Simulation summary

CuHg₂GaTe₄ [I-4]
functional: PBEsol
volume per atom: 30.4 Å³ per atom

Ga2TeSe [P-3m1], P-3m1 order with 0% unlike pairs
functional: SCAN+rVV10
volume per atom: 27.6 Å³ per atom

alpha-N [Pa-3], at 8 GPa
functional: r²SCAN+D3(BJ)
volume per atom: 12.9 Å³ per atom

CoNiGeSi [Pm]
functional: PBEsol
volume per atom: 12.2 Å³ per atom

Pb₄SnSe₃Te₂ [I4mm], biaxial ε_∥ = +1%, (001) plane
functional: GFN1-xTB (tight binding)
volume per atom: 27.5 Å³ per atom

Y₆ScInN₈ [P2/m], uniaxial [100] strain of -1.6%
functional: r2SCAN
volume per atom: 13.9 Å³ per atom

CdMnGe [P4/nmm]
functional: r2SCAN
volume per atom: 18.4 Å³ per atom

Sc₃In₃SnSe₈ [R-3m], P = 1 GPa
functional: r2SCAN
volume per atom: 26.2 Å³ per atom